Crystal	Case	Theory	Remark	Result
heavily aluminum-doped 3C-SiC (F-43m) with 1.56% silicon-site substitution (7.6×10²⁰ cm⁻³)	periodic neutral impurities, r2SCAN lattice of the undoped host, spin-orbit coupling neglected	HSE06 on r2SCAN geometries	not checked against measurements	dopant-induced VB edge shift (host-core reference) 0.100 eV; remaining spectral weight at the top of the valence band 90 %; Al-projected weight of the valence-band edge 1.9 %; doping-induced conduction band edge shift (aligned at the host cores) 0.040 eV; unfolded spectral weight of the conduction band minimum 100 %; atom-projected weight of Al at the conduction band edge EC 0.7 %
Se-substituted InAs (F-43m, As-site dopant fraction 6.25%, dopant concentration 1.1×10²¹ cm⁻³)	neutral dopants in a periodic supercell, lattice constants fixed at the undoped r2SCAN+rVV10 values, without SOC	r2SCAN	not checked against measurements	dopant-induced VB edge shift (host-core reference) -0.123 eV; remaining spectral weight at the top of the valence band 97 %; Se-projected weight of the valence-band edge 2.9 %; doping-induced conduction band edge shift (aligned at the host cores) -0.137 eV; unfolded spectral weight of the conduction band minimum 99 %; atom-projected weight of Se at the conduction band edge EC 2.1 %
SiGe (space group F-43m) doped with 8.7×10²⁰ cm⁻³ Sn occupying 3.7% of the Si sublattice	ordered alloy supercell, periodic charge-neutral doping, pristine r2SCAN lattice constants, SOC not included	HSE06 on r2SCAN geometries	not checked against measurements	dopant-induced VB edge shift (host-core reference) 0.055 eV; remaining spectral weight at the top of the valence band 97 %; Sn-projected weight of the valence-band edge 4.9 %; doping-induced conduction band edge shift (aligned at the host cores) 0.002 eV; unfolded spectral weight of the conduction band minimum 99 %; atom-projected weight of Sn at the conduction band edge EC 2.1 %
Si3Ge (P-4m2) with C on 2.08% of the Ge sites (2.5×10²⁰ cm⁻³)	ordered alloy, periodic array of neutral dopants, at the undoped r2SCAN lattice, no spin-orbit coupling	r2SCAN	not checked against measurements	dopant-induced VB edge shift (host-core reference) -0.004 eV; remaining spectral weight at the top of the valence band 98 %; C-projected weight of the valence-band edge 0.4 %; doping-induced conduction band edge shift (aligned at the host cores) 0.001 eV; unfolded spectral weight of the conduction band minimum 98 %; atom-projected weight of C at the conduction band edge EC 0.5 %
R3m-phase InGaZnO4 doped on the Zn site at Sr/(Sr + Zn) = 25 at.% (3.1×10²¹ Sr atoms/cm³)	layered Ga/Zn ordering, periodically repeated neutral impurities, r2SCAN lattice of the pure host crystal, spin-orbit coupling not included	LAK on r2SCAN geometries	not checked against measurements	dopant-induced VB edge shift (host-core reference) -0.275 eV; remaining spectral weight at the top of the valence band 73 %; Sr-projected weight of the valence-band edge 1.9 %; doping-induced conduction band edge shift (aligned at the host cores) 0.165 eV; unfolded spectral weight of the conduction band minimum 90 %; atom-projected weight of Sr at the conduction band edge EC 1.2 %
3C-SiC (F-43m) with Ge on 0.926% of the Si sites (4.5×10²⁰ cm⁻³)	periodic array of neutral dopants, at the undoped r2SCAN lattice, no spin-orbit coupling	LAK on r2SCAN geometries	not checked against measurements	dopant-induced VB edge shift (host-core reference) 0.003 eV; remaining spectral weight at the top of the valence band 100 %; Ge-projected weight of the valence-band edge 0.4 %; doping-induced conduction band edge shift (aligned at the host cores) 0.006 eV; unfolded spectral weight of the conduction band minimum 100 %; atom-projected weight of Ge at the conduction band edge EC 0.7 %
InAs (space group F-43m) doped with 6.6×10²⁰ cm⁻³ Se occupying 3.7% of the As sublattice	neutral dopants in a periodic supercell, lattice constants fixed at the undoped r2SCAN+rVV10 values, without SOC	HSE06 on r2SCAN geometries	not checked against measurements	dopant-induced VB edge shift (host-core reference) -0.070 eV; remaining spectral weight at the top of the valence band 98 %; Se-projected weight of the valence-band edge 1.4 %; doping-induced conduction band edge shift (aligned at the host cores) -0.121 eV; unfolded spectral weight of the conduction band minimum 98 %; atom-projected weight of Se at the conduction band edge EC 1.8 %
lanthanum-doped In2O3 (Ia-3) with [La_In] = 1.9×10²¹ cm⁻³ (6.25% of that sublattice)	charge-neutral periodic doping, site bonded to 6 oxygen atoms, cell fixed to the undoped r2SCAN lattice, dopant site symmetry 2, no spin-orbit interaction	r2SCAN	not checked against measurements; another form is close in energy, and other methods may prefer it	dopant-induced VB edge shift (host-core reference) -0.053 eV; remaining spectral weight at the top of the valence band 94 %; La-projected weight of the valence-band edge 2.0 %; doping-induced conduction band edge shift (aligned at the host cores) 0.240 eV; unfolded spectral weight of the conduction band minimum 88 %; atom-projected weight of La at the conduction band edge EC 0.7 %
bulk Si (Fd-3m) containing Sn_Si defects at a site fraction of 1.56% (7.7×10²⁰ cm⁻³)	periodic neutral impurities, r2SCAN lattice of the undoped host, spin-orbit coupling neglected	r2SCAN	not checked against measurements	dopant-induced VB edge shift (host-core reference) 0.037 eV; remaining spectral weight at the top of the valence band 97 %; Sn-projected weight of the valence-band edge 4.5 %; doping-induced conduction band edge shift (aligned at the host cores) 0.000 eV; unfolded spectral weight of the conduction band minimum 99 %; atom-projected weight of Sn at the conduction band edge EC 2.1 %
SiGe (space group F-43m) doped with 3.7×10²⁰ cm⁻³ P occupying 1.56% of the Ge sublattice	ordered alloy supercell, periodic charge-neutral doping, pristine r2SCAN lattice constants, SOC not included	LAK on r2SCAN geometries	not checked against measurements	dopant-induced VB edge shift (host-core reference) -0.028 eV; remaining spectral weight at the top of the valence band 99 %; P-projected weight of the valence-band edge 0.4 %; doping-induced conduction band edge shift (aligned at the host cores) -0.048 eV; unfolded spectral weight of the conduction band minimum 96 %; atom-projected weight of P at the conduction band edge EC 3.0 %
bulk Ge (Fd-3m) containing N_Ge defects at a site fraction of 1.56% (6.8×10²⁰ cm⁻³)	periodic dopants in charge state q = 0, undoped lattice parameters from r2SCAN, w/o SOC, CB edge taken as Ec(L)	TASK on r2SCAN geometries	not checked against measurements	dopant-induced VB edge shift (host-core reference) -0.078 eV; remaining spectral weight at the top of the valence band 92 %; N-projected weight of the valence-band edge 1.9 %
C-doped Si3Ge (P-4m2, 1.5×10²¹ cm⁻³, 4.17% of Si sites substituted)	ordered alloy, periodic array of neutral dopants, site beside 4 Si, at the undoped r2SCAN lattice, site symmetry -42m, no spin-orbit coupling	LAK on r2SCAN geometries	not checked against measurements; another form is close in energy, and other methods may prefer it	dopant-induced VB edge shift (host-core reference) 0.006 eV; remaining spectral weight at the top of the valence band 94 %; C-projected weight of the valence-band edge 2.5 %; doping-induced conduction band edge shift (aligned at the host cores) -0.038 eV; unfolded spectral weight of the conduction band minimum 98 %; atom-projected weight of C at the conduction band edge EC 0.0 %
3C-SiC:Ga (F-43m, [Ga] = 3.0×10²¹ cm⁻³, 6.25% of Si sites)	periodic neutral impurities, r2SCAN lattice of the undoped host, spin-orbit coupling neglected	HSE06 on r2SCAN geometries	not checked against measurements	dopant-induced VB edge shift (host-core reference) 0.294 eV; remaining spectral weight at the top of the valence band 86 %; Ga-projected weight of the valence-band edge 6.3 %; doping-induced conduction band edge shift (aligned at the host cores) 0.205 eV; unfolded spectral weight of the conduction band minimum 97 %; atom-projected weight of Ga at the conduction band edge EC 4.4 %
SiGe (F-43m) with Sb on 3.7% of the Si sites (8.7×10²⁰ cm⁻³)	ordered alloy, periodic array of neutral dopants, at the undoped r2SCAN lattice, no spin-orbit coupling	LAK on r2SCAN geometries	not checked against measurements	dopant-induced VB edge shift (host-core reference) -0.044 eV; remaining spectral weight at the top of the valence band 99 %; Sb-projected weight of the valence-band edge 3.5 %; doping-induced conduction band edge shift (aligned at the host cores) -0.063 eV; unfolded spectral weight of the conduction band minimum 98 %; atom-projected weight of Sb at the conduction band edge EC 4.6 %
Br-substituted 2H-WS2 (P63/mmc, 1% of S replaced, N_Br = 3.7×10²⁰ cm⁻³)	layered bulk, neutral dopants in a periodic supercell, undoped r2SCAN+rVV10 lattice parameters, without SOC	TASK on r2SCAN+rVV10 geometries	not checked against measurements; its carriers are neither clearly free nor bound	dopant-induced VB edge shift (host-core reference) -0.014 eV; remaining spectral weight at the top of the valence band 99 %; Br-projected weight of the valence-band edge 0.1 %; spin splitting at the top of the valence band (E_minority − E_majority) 0.015 eV
3C-SiC:Al (F-43m, [Al] = 3.0×10²¹ cm⁻³, 6.25% of Si sites)	periodic neutral impurities, r2SCAN lattice of the undoped host, spin-orbit coupling neglected	r2SCAN	not checked against measurements	dopant-induced VB edge shift (host-core reference) 0.136 eV; remaining spectral weight at the top of the valence band 93 %; Al-projected weight of the valence-band edge 3.1 %; doping-induced conduction band edge shift (aligned at the host cores) 0.136 eV; unfolded spectral weight of the conduction band minimum 99 %; atom-projected weight of Al at the conduction band edge EC 3.3 %
2H-MoS2 (P63/mmc) with As on 6.25% of the S sites (2.3×10²¹ cm⁻³)	bulk layered crystal, periodic array of neutral dopants, at the undoped r2SCAN+rVV10 lattice, no spin-orbit coupling	TASK on r2SCAN+rVV10 geometries	not checked against measurements	dopant-induced VB edge shift (host-core reference) 0.244 eV; remaining spectral weight at the top of the valence band 90 %; As-projected weight of the valence-band edge 7.1 %; doping-induced conduction band edge shift (aligned at the host cores) 0.026 eV; unfolded spectral weight of the conduction band minimum 89 %; atom-projected weight of As at the conduction band edge EC 0.6 %
InAs (space group F-43m) doped with 2.8×10²⁰ cm⁻³ Si occupying 1.56% of the In sublattice	neutral dopants in a periodic supercell, lattice constants fixed at the undoped r2SCAN+rVV10 values, without SOC	r2SCAN	not checked against measurements	dopant-induced VB edge shift (host-core reference) -0.025 eV; remaining spectral weight at the top of the valence band 98 %; Si-projected weight of the valence-band edge 0.1 %; doping-induced conduction band edge shift (aligned at the host cores) -0.068 eV; unfolded spectral weight of the conduction band minimum 97 %; atom-projected weight of Si at the conduction band edge EC 1.2 %
bulk Ge (Fd-3m) containing N_Ge defects at a site fraction of 1.85% (8.1×10²⁰ cm⁻³)	periodic dopants in charge state q = 0, undoped lattice parameters from r2SCAN, w/o SOC, CB edge taken as Ec(L)	LAK on r2SCAN geometries	not checked against measurements	dopant-induced VB edge shift (host-core reference) -0.062 eV; remaining spectral weight at the top of the valence band 93 %; N-projected weight of the valence-band edge 1.6 %
heavily germanium-doped 3C-SiC (F-43m) with 1.56% silicon-site substitution (7.6×10²⁰ cm⁻³)	periodic neutral impurities, r2SCAN lattice of the undoped host, spin-orbit coupling neglected	HSE06 on r2SCAN geometries	not checked against measurements	dopant-induced VB edge shift (host-core reference) 0.005 eV; remaining spectral weight at the top of the valence band 99 %; Ge-projected weight of the valence-band edge 0.7 %; doping-induced conduction band edge shift (aligned at the host cores) 0.010 eV; unfolded spectral weight of the conduction band minimum 100 %; atom-projected weight of Ge at the conduction band edge EC 1.2 %
bulk Si (Fd-3m) containing B_Si defects at a site fraction of 0.463% (2.3×10²⁰ cm⁻³)	periodic neutral impurities, r2SCAN lattice of the undoped host, spin-orbit coupling neglected	TASK on r2SCAN geometries	not checked against measurements	dopant-induced VB edge shift (host-core reference) 0.034 eV; remaining spectral weight at the top of the valence band 99 %; B-projected weight of the valence-band edge 0.9 %; doping-induced conduction band edge shift (aligned at the host cores) 0.023 eV; unfolded spectral weight of the conduction band minimum 100 %; atom-projected weight of B at the conduction band edge EC 0.1 %
Ta-substituted 2H-WS2 (P63/mmc, 4.17% of W replaced, N_Ta = 7.7×10²⁰ cm⁻³)	layered bulk, neutral dopants in a periodic supercell, undoped r2SCAN+rVV10 lattice parameters, without SOC	HSE06 on r2SCAN+rVV10 geometries	not checked against measurements	dopant-induced VB edge shift (host-core reference) 0.129 eV; remaining spectral weight at the top of the valence band 97 %; Ta-projected weight of the valence-band edge 3.0 %; doping-induced conduction band edge shift (aligned at the host cores) 0.042 eV; unfolded spectral weight of the conduction band minimum 98 %; atom-projected weight of Ta at the conduction band edge EC 0.6 %
Si3Ge (P-4m2) with As on 2.08% of the Si sites (7.5×10²⁰ cm⁻³)	ordered alloy, periodic array of neutral dopants, site beside 2 Si and 2 Ge, at the undoped r2SCAN lattice, site symmetry mm2, no spin-orbit coupling	TASK on r2SCAN geometries	not checked against measurements; another form is close in energy, and other methods may prefer it	dopant-induced VB edge shift (host-core reference) -0.058 eV; remaining spectral weight at the top of the valence band 99 %; As-projected weight of the valence-band edge 1.6 %; doping-induced conduction band edge shift (aligned at the host cores) -0.060 eV; unfolded spectral weight of the conduction band minimum 99 %; atom-projected weight of As at the conduction band edge EC 2.0 %
Ge-substituted SnO2 (P42/mnm, Sn-site dopant fraction x = 6.25%, N_Ge = 1.7×10²¹ cm⁻³)	periodic neutral impurities, r2SCAN lattice of the undoped host, spin-orbit coupling neglected	LAK on r2SCAN geometries	not checked against measurements	dopant-induced VB edge shift (host-core reference) 0.083 eV; remaining spectral weight at the top of the valence band 97 %; Ge-projected weight of the valence-band edge 0.0 %; doping-induced conduction band edge shift (aligned at the host cores) -0.130 eV; unfolded spectral weight of the conduction band minimum 99 %; atom-projected weight of Ge at the conduction band edge EC 4.5 %
Ge (Fd-3m) with As on 1.85% of the Ge sites (8.1×10²⁰ cm⁻³)	periodic array of neutral dopants, at the undoped r2SCAN lattice, no spin-orbit coupling, conduction band edge taken at L	TASK on r2SCAN geometries	not checked against measurements	dopant-induced VB edge shift (host-core reference) -0.071 eV; remaining spectral weight at the top of the valence band 99 %; As-projected weight of the valence-band edge 1.5 %; doping-induced conduction band edge shift (aligned at the host cores) -0.139 eV; unfolded spectral weight of the conduction band minimum 91 %; atom-projected weight of As at the conduction band edge EC 5.3 %
crystalline InGaZnO4 (R3m) containing 4.9×10²⁰ cm⁻³ of substitutional Al on 4% of the In positions	layered Ga/Zn ordering, periodically repeated neutral impurities, r2SCAN lattice of the pure host crystal, spin-orbit coupling not included	LAK on r2SCAN geometries	not checked against measurements	dopant-induced VB edge shift (host-core reference) 0.001 eV; remaining spectral weight at the top of the valence band 99 %; Al-projected weight of the valence-band edge 0.0 %; doping-induced conduction band edge shift (aligned at the host cores) 0.003 eV; unfolded spectral weight of the conduction band minimum 100 %; atom-projected weight of Al at the conduction band edge EC 0.4 %
Ta-substituted 2H-MoSe2 (P63/mmc, 2% of Mo replaced, N_Ta = 3.2×10²⁰ cm⁻³)	layered bulk, neutral dopants in a periodic supercell, undoped r2SCAN+rVV10 lattice parameters, without SOC	r2SCAN on r2SCAN+rVV10 geometries	not checked against measurements	dopant-induced VB edge shift (host-core reference) 0.037 eV; remaining spectral weight at the top of the valence band 96 %; Ta-projected weight of the valence-band edge 1.8 %; doping-induced conduction band edge shift (aligned at the host cores) 0.017 eV; unfolded spectral weight of the conduction band minimum 98 %; atom-projected weight of Ta at the conduction band edge EC 0.2 %
heavily scandium-doped ZnO (P63mc, 2.78% of the zinc replaced, 1.2×10²¹ dopant atoms/cm³)	periodic neutral impurities, r2SCAN lattice of the undoped host, spin-orbit coupling neglected	HSE06 on r2SCAN geometries	not checked against measurements	dopant-induced VB edge shift (host-core reference) -0.032 eV; remaining spectral weight at the top of the valence band 90 %; Sc-projected weight of the valence-band edge 0.1 %; doping-induced conduction band edge shift (aligned at the host cores) -0.104 eV; unfolded spectral weight of the conduction band minimum 99 %; atom-projected weight of Sc at the conduction band edge EC 1.1 %
germanium (space group Fd-3m) with a substitutional tellurium concentration of 1.4×10²¹ atoms/cm³ (3.12 at.%)	periodic dopants in charge state q = 0, undoped lattice parameters from r2SCAN, w/o SOC, CB edge taken as Ec(L)	r2SCAN	not checked against measurements	dopant-induced VB edge shift (host-core reference) -0.195 eV; remaining spectral weight at the top of the valence band 94 %; Te-projected weight of the valence-band edge 4.9 %; doping-induced conduction band edge shift (aligned at the host cores) -0.183 eV; unfolded spectral weight of the conduction band minimum 97 %; atom-projected weight of Te at the conduction band edge EC 3.7 %
SiGe (space group F-43m) doped with 7.3×10²⁰ cm⁻³ B occupying 3.12% of the Si sublattice	ordered alloy supercell, periodic charge-neutral doping, pristine r2SCAN lattice constants, SOC not included	TASK on r2SCAN geometries	not checked against measurements	dopant-induced VB edge shift (host-core reference) 0.084 eV; remaining spectral weight at the top of the valence band 99 %; B-projected weight of the valence-band edge 1.7 %; doping-induced conduction band edge shift (aligned at the host cores) 0.065 eV; unfolded spectral weight of the conduction band minimum 100 %; atom-projected weight of B at the conduction band edge EC 0.8 %
2H-WS2 (space group P63/mmc) doped with 2.3×10²¹ cm⁻³ niobium occupying 12.5% of the tungsten sites	layered bulk, neutral dopants in a periodic supercell, undoped r2SCAN+rVV10 lattice parameters, without SOC	TASK on r2SCAN+rVV10 geometries	not checked against measurements	dopant-induced VB edge shift (host-core reference) 0.246 eV; remaining spectral weight at the top of the valence band 93 %; Nb-projected weight of the valence-band edge 12 %; doping-induced conduction band edge shift (aligned at the host cores) 0.095 eV; unfolded spectral weight of the conduction band minimum 91 %; atom-projected weight of Nb at the conduction band edge EC 2.0 %
bulk Si (Fd-3m) containing Te_Si defects at a site fraction of 1.85% (9.2×10²⁰ cm⁻³)	periodic neutral impurities, r2SCAN lattice of the undoped host, spin-orbit coupling neglected	TASK on r2SCAN geometries	not checked against measurements	dopant-induced VB edge shift (host-core reference) -0.110 eV; remaining spectral weight at the top of the valence band 97 %; Te-projected weight of the valence-band edge 3.2 %; doping-induced conduction band edge shift (aligned at the host cores) -0.212 eV; unfolded spectral weight of the conduction band minimum 78 %; atom-projected weight of Te at the conduction band edge EC 8.6 %